crystal, system, method, remark, result
amorphous HfO2 with 6.7 OH/nm², "reaction C5H9O2* + H2O → tBuCOOH + OH* at a full inhibitor layer of pivalic acid (bound by tBuCOOH + OH* → C5H9O2* + H2O; 3.3 per nm²), 1.19 nm² surface unit cell", r²SCAN+rVV10, one patch of a glass that a learned potential made, length of the new H-O bond in the product 0.96 angstrom; length of the new O-Hf bond in the product 1.97 angstrom
clean TiN(100) surface, "reaction ZnEt2 → ZnEt* + Et* (ZnEt2 = diethylzinc) at a full inhibitor layer of aniline (bound by aniline → C6H6N* + ½ H2; 4.5 per nm²), less one molecule per cell,, 1.78 nm² slab cell, gas phase at 10 Pa", transition-state theory on optB88-vdW//r²SCAN+rVV10, not checked against measurements; its electronic state is in doubt; with estimated vibrations, "Arrhenius Ea of the reaction from the adsorbed state at 250 °C 0.65 eV; log10 of the first-order rate constant for reaction of the adsorbed species, in s⁻¹, at 250 °C 7.0; log10(forward TOF / s⁻¹) at 250 °C, without the back reaction 2.5"